{"compound": "hydroxylated (101) face of α-cristobalite SiO2 with 4.9 OH nm⁻² present as single silanols", "system": "band of the O-H stretch of weakly hydrogen-bonded OH bonded to Si (one mode per cell) at the reacting site before the step O-SiMe3* + ZnEt2 → O-ZnEt* + SiMe3Et (earlier: SiMe3(NMe2) binds at O-H and loses NMe2 as HNMe2), supercell cross-section 1.6 nm²", "method": "r2SCAN+rVV10", "remark": "not checked against measurements", "infrared band strength per cell for out-of-plane polarisation [km/mol]": 1.7}
{"compound": "bromellite (BeO)", "system": "point defect Sr_Be", "method": "DD-RSH-CAM", "dNN(Sr–O) at q = +2 [Å]": 2.13, "off-center displacement of Sr (charge state +2) [Å]": 0.12, "dNN(Sr–O) at q = +1 [Å]": 2.12, "off-center displacement of Sr (charge state +1) [Å]": 0.09, "dNN(Sr–O) at q = 0 [Å]": 2.14, "off-center displacement of Sr (charge state 0) [Å]": 0.04}